First-principles data

EAM (force field) predicts that MoPt5Cu4 in P4/mmm (+1% biaxial strain parallel to (001)) has an E_strain of 0.959 meV/atom and a mean in-plane normal stress in the tension-positive convention of 1.127 GPa.
MACE-MPA-0 (machine-learned potential) gives BaMg2LaFe in P4/mmm (-2% biaxial strain parallel to (001)) an E_strain of 5.011 meV/atom and a mean in-plane normal stress in the tension-positive convention of -1.431 GPa.
PET-MAD-S 1.6 (machine-learned potential) gives PdAuCu3 in C2/c (+3% shear, axes [010] and [100]) an E_strain of 2.204 meV/atom and a τ of 1.791 GPa.
r2SCAN+D3(BJ) gives C4H16B5NO11 in P1 ((001) in-plane biaxial strain of +1.5%, no out-of-plane cell relaxation) (remark: doubtful: the cell isn't fully relaxed) an E_strain of 0.513 meV/atom and a mean in-plane normal stress in the tension-positive convention of 0.653 GPa.
r2SCAN meta-GGA predicts that Ag2ZnSiS4 in I-4 (-4.5% biaxial strain in the (001) plane, other dimensions held) has an E_strain of 46.00 meV/atom and a mean in-plane normal stress in the tension-positive convention of -8.682 GPa.
PET-OMat-S+D3(BJ) (machine-learned potential) gives AgF2H in R-3m (-1% biaxial strain parallel to (0001)) an E_strain of 0.286 meV/atom and a mean in-plane normal stress in the tension-positive convention of -0.315 GPa.
PET-OMAD-S (machine-learned potential) predicts that AuSi4Sb2 in C2/m (-1% biaxial strain parallel to (001)) has an E_strain of 1.889 meV/atom and a mean in-plane normal stress in the tension-positive convention of -1.402 GPa.
SevenNet-0 (machine-learned potential) gives TiCo7 in P-6m2 (-1.5% biaxial strain in the (0001) plane) an E_strain of 5.732 meV/atom and a mean in-plane normal stress in the tension-positive convention of -5.709 GPa.
GGA-PBEsol predicts that In3Al2P2Sb3 in R3m (+1.2% uniaxial strain along [1-100]) has an E_strain of 0.701 meV/atom and a longitudinal stress in uniaxial tension (+) or compression (−) of 0.771 GPa.
rev-vdW-DF2 predicts that ordered MoSe0.25Te1.75 in P3m1 (-1.2% biaxial strain parallel to (0001)) has an E_strain of 3.746 meV/atom and a mean in-plane normal stress in the tension-positive convention of -1.941 GPa.
PET-OMat-S (machine-learned potential) gives TiMoN2 in P6_3/mmc (+0.75% shear, axes [1-100] and [0001]) an E_strain of 0.353 meV/atom and a τ of 1.502 GPa.
PET-MAD-S 1.6 (machine-learned potential) predicts that Sc2InS in R-3m (+3% uniaxial deformation along [1-100], cell otherwise fixed) has an E_strain of 6.886 meV/atom and a longitudinal stress in uniaxial tension (+) or compression (−) of 3.387 GPa.